Simulation summary

RuIrTe4 (space group P2/m)
functional: r2SCAN
resistivity times mean free path along worst axis: 23.2 ×10⁻¹⁶ Ω m²

In₃AuNi₂Mg₃ (space group No. 189)
functional: r2SCAN
formation energy: -0.21 eV/atom

Cr₂TaB₄ (space group No. 71)
functional: r2SCAN
elastic constant (C44): 223 GPa
elastic constant (C55): 228 GPa
elastic constant (C66): 266 GPa

GdAg2InO4 (space group P-3m1)
functional: r2SCAN
hole mass (in the ab plane): 1.4 m_e
hole mass (along c): 2.7 m_e

C5H3Ag2N3O5 (space group P21/c)
functional: r²SCAN+rVV10
electrons per atom (filled shells, Ag 4d): 9.9
band centre from the valence band top (filled shells, Ag 4d): -1.91 eV
electrons per atom (filled shells, C 2p): 2.2
band centre from the valence band top (filled shells, C 2p): -6.05 eV
electrons per atom (filled shells, O 2p): 4.6
band centre from the valence band top (filled shells, O 2p): -4.25 eV

MnFeRh4Ga2 (space group P4/mmm)
functional: r2SCAN
magnetisation: 0.98 T
spin polarisation at Fermi level: 42 %

In8Bi (space group I4/mmm)
functional: r2SCAN
plasma frequency: 7.32 eV
rms Fermi velocity: 10.7 ×10⁵ m/s
resistivity times mean free path: 10.3 ×10⁻¹⁶ Ω m²
lowest plasma frequency: 7.11 eV
highest plasma frequency: 7.74 eV
resistivity times mean free path along best axis: 9.40 ×10⁻¹⁶ Ω m²

Sn₈MgLa₂ (space group No. 123)
functional: r2SCAN
states at the Fermi level: 0.50 per eV per atom

K6MgS4 (space group P63mc)
functional: r²SCAN+rVV10
field gradient Vzz (Mg): 0.071 ×10²¹ V/m²
field gradient's asymmetry (Mg): 0.00
quadrupole coupling size (Mg): 0.342 MHz
highest NQR line (Mg): 0.103 MHz

Ti₄YCa₃O₁₂ (space group No. 6)
functional: r²SCAN+U
formation energy: -3.49 eV/atom

ZnNa₂Rb₃F₉ (space group No. 164)
functional: r2SCAN
Curie temperature: 97 K
mean field temperature: 193 K
Curie Weiss temperature: 82 K
magnon bandwidth: 681 meV

Sn₂In₃CoSc₃ (space group No. 189)
functional: r2SCAN
electrons per atom (filled shells, In 5p): 2.3
band centre from the Fermi level (filled shells, In 5p): -3.68 eV
electrons per atom (filled shells, Sn 5s): 1.3
band centre from the Fermi level (filled shells, Sn 5s): -8.18 eV
electrons per atom (filled shells, Sn 5p): 3.1
band centre from the Fermi level (filled shells, Sn 5p): -3.07 eV